First-principles data

## MgYAu<sub>4</sub> in No. 216
BEEF-vdW results
ν<sub>H</sub>: 0.371
longitudinal acoustic velocity (polycrystalline average): 3.274 km/s
shear sound speed (polycrystalline): 1.481 km/s
Debye temperature from elastic constants: 180.3 K

## CoSn<sub>2</sub> in No. 140, -1.5% uniaxial strain along [110]
CHGNet 0.3.0 (machine-learned potential) results
strain energy: 0.296 meV/atom
σ<sub>uniaxial</sub> (tensile > 0): -0.328 GPa

## Ti<sub>2</sub>S in No. 164
r2SCAN results
volumetric mass density: 4.380 g cm⁻³
mean nearest-neighbour (NN) spacing: 2.418 angstrom
unit-cell parameter a: 3.287 angstrom
cell parameter along the c axis: 5.178 angstrom
average distance from the Ti site to its 3 nearest neighbors: 2.418 angstrom
measured: Ti2S (Pnnm): density 4.8 g/cm³

## Al<sub>3</sub>PAsSb in No. 8, +6.75% shear strain between [010] and [001]
HSE06 results
theoretical minimum direct band gap: 1.333 eV
strain energy: 15.19 meV/atom
shear stress τ: 2.991 GPa

## MgCd<sub>4</sub>Se<sub>5</sub> in No. 160, -2.4% biaxial strain in the (0001) plane
PBEsol results
remark: without LO-TO splitting
highest-frequency Γ mode without LO–TO splitting: 305 cm-1

## 1T-TiS2 in P-3m1, -1% uniaxial strain along [11-20]
r²SCAN+rVV10 results
remark: doubtful: so small a gap may close between the k-points
theoretical band gap E<sub>g</sub>: 0.04 eV
measured: unstrained TiS2 (C6 (CdI2 type), P-3m1): optical gap 0.7 eV (298 K, near-stoichiometric, slightly Ti-rich)

## CaMgRh<sub>2</sub>O<sub>2</sub> in No. 69
LDA results
remark: doubtful: it includes the strain energy of another functional's geometry
formation energy: -1.26 eV per atom

## BaCaAg2As2 in P-3m1, -1% biaxial strain in the (11-20) plane
PBEsol results
remark: without LO-TO splitting
highest-frequency Γ mode without LO–TO splitting: 202 cm-1